Computed values

When W4S4Te3Se (Cm) (-1.6% uniaxial strain along [010]) is calculated with r2SCAN+D3(BJ), the average volume per atom is 20.7 Å^3/atom.
We ran DFT (PBEsol) on FeNi4SnZn2 (No. 123) (remark: not the ground state; doubtful) and found that its lattice parameter c is 6.168 Å.
When Au2CoIn2 (No. 156) is calculated with HSE06 hybrid DFT, the average DOS within approximately ±0.2 eV of the Fermi level is 0.253 states/eV per atom, the spin polarization around the Fermi energy is -11.15 % and the max. atomic spin moment m_s is 2.038 μB.
We ran rVV10 on C18H10F2N2O4 (No. 14) (at 2 gigapascals) (remark: without LO-TO splitting) and found that its maximum zone-center phonon frequency (no LO-TO splitting) is 3185 1/cm.
When Hg2O4S (No. 13) is calculated with r2SCAN meta-GGA, the directional harmonic mean hole mass ⟨1/m_h*⟩⁻¹ is 0.512 mₑ.
When PtSe4Sn (No. 12) is calculated with DFT-LDA, the average volume per atom is 22.3 Å^3/atom.
We ran MACE-MPA-0 (machine-learned potential) on Fe8MnPd4Pt3 (No. 99) (in the unit cell of MnFe8Co3Pd4) and found that its Voigt–Reuss–Hill shear modulus is 89.30 GPa, its VRH Young's modulus is 237.0 GPa, its second-order elastic constant C11 is 312.1 GPa, its second-order elastic constant C12 is 136.1 GPa, its second-order elastic constant C13 is 218.9 GPa and its second-order elastic constant C33 is 319.2 GPa.
We ran GLLB-SC on Sn2H2Cl4 (P21/c) (+2% biaxial strain in the (001) plane) and found that its calculated electronic band gap is 5.16 eV.